Simulation summary

AlInCdS<sub>4</sub>, sheet | TPSS | m<sub>h</sub>* (harmonic average over directions) 0.748 m_0
SnF<sub>2</sub>Br<sub>2</sub> (space group Cmmm) | GLLB-SC (remark: doubtful) | m<sub>h</sub>* (harmonic average over directions) 3.404 m_0
Ta<sub>2</sub>Y<sub>2</sub>SrO<sub>9</sub> (space group I4/mmm), at 4 GPa | vdW-DF-cx | m<sub>h</sub>* (harmonic average over directions) 1.614 m_0
Hf<sub>2</sub>ScKO<sub>6</sub> (space group Pmm2), on the lattice of KScTi2O6 | r2SCAN (remark: doubtful) | m<sub>h</sub>* (harmonic average over directions) 2.164 m_0
Cs4Au6S5 (space group P31m), +4.5% biaxial strain in the (0001) plane, other dimensions held | PBEsol+D3(BJ) (remark: doubtful: it relaxed to a cell whose proportions differ from the given one's by over 8%) | m<sub>h</sub>* (harmonic average over directions) 1.796 m_0 | E<sub>strain</sub> 22.44 meV atom⁻¹ | half-trace of the in-plane stress tensor (compression negative) 2.562 GPa
GeSi<sub>5</sub>N<sub>8</sub> (space group Pm) | rev-vdW-DF2 | m<sub>h</sub>* (harmonic average over directions) 1.042 m_0
Zr<sub>3</sub>HfO<sub>8</sub> (space group Pm), +2.4% biaxial strain in the (001) plane, other dimensions held | PBE | m<sub>h</sub>* (harmonic average over directions) 2.481 m_0
NbTaAl<sub>2</sub>O<sub>8</sub> (space group Pnc2) | PBEsol | m<sub>h</sub>* (harmonic average over directions) 1.448 m_0
AgBiNCl (space group R3m) | rev-vdW-DF2 | m<sub>h</sub>* (harmonic average over directions) 0.601 m_0
MgB<sub>2</sub>H<sub>8</sub> (space group P4<sub>2</sub>nm), +1% biaxial strain in the (100) plane | r2SCAN | m<sub>h</sub>* (harmonic average over directions) 1.841 m_0 | E<sub>strain</sub> 0.099 meV atom⁻¹ | half-trace of the in-plane stress tensor (compression negative) 0.387 GPa
B<sub>12</sub>PbSi (space group P4/mmm) | PBEsol (remark: doubtful) | m<sub>h</sub>* (harmonic average over directions) 0.387 m_0
Cd<sub>2</sub>Y<sub>2</sub>RbKAs<sub>4</sub> (space group Cm), -1.5% biaxial strain in the (001) plane | PBE | m<sub>h</sub>* (harmonic average over directions) 0.413 m_0
BiSbSe<sub>3</sub>, sheet | GLLB-SC | m<sub>h</sub>* (harmonic average over directions) 0.632 m_0
Mo<sub>3</sub>WO<sub>12</sub> (space group Pm), +1.5% uniaxial strain along [100] | rVV10 | m<sub>h</sub>* (harmonic average over directions) 1.823 m_0 | E<sub>strain</sub> 1.300 meV atom⁻¹ | σ (uniaxial, tension positive) 2.045 GPa
monoclinic zirconia, -2% uniaxial strain along [001] | LDA (remark: doubtful) | m<sub>h</sub>* (harmonic average over directions) 1.998 m_0
TiSiC<sub>2</sub> (space group P3m1), +1% biaxial strain in the (0001) plane | PBEsol (remark: doubtful) | m<sub>h</sub>* (harmonic average over directions) 1.439 m_0
Cd<sub>2</sub>SSe (space group R3m) | PBEsol | m<sub>h</sub>* (harmonic average over directions) 0.190 m_0
AlB<sub>7</sub>N<sub>8</sub> (space group P-6m2), at 6 GPa | optB88-vdW | m<sub>h</sub>* (harmonic average over directions) 1.374 m_0
ZnSn<sub>2</sub>MgO<sub>4</sub> (space group P4/nmm) | r2SCAN+D3(BJ) | m<sub>h</sub>* (harmonic average over directions) 0.677 m_0
AlY<sub>6</sub>N<sub>7</sub> (space group C2/m) | LDA (remark: doubtful: the gap is so narrow that the bands may be inverted) | m<sub>h</sub>* (harmonic average over directions) 0.383 m_0
Cd<sub>3</sub>Mg<sub>2</sub>Te<sub>5</sub> (space group R3m), +2% uniaxial strain along [0001] | PBEsol | m<sub>h</sub>* (harmonic average over directions) 0.245 m_0 | E<sub>strain</sub> 1.884 meV atom⁻¹ | σ (uniaxial, tension positive) 0.953 GPa
SnMgSiO<sub>5</sub> (space group Amm2), +1.6% uniaxial strain along [001] | PBE (remark: doubtful) | m<sub>h</sub>* (harmonic average over directions) 2.875 m_0
KBaZrNbO6 (space group F-43m) | SCAN (remark: doubtful) | m<sub>h</sub>* (harmonic average over directions) 1.404 m_0
B<sub>6</sub>N<sub>5</sub>P (space group R32) | optB88-vdW | m<sub>h</sub>* (harmonic average over directions) 0.476 m_0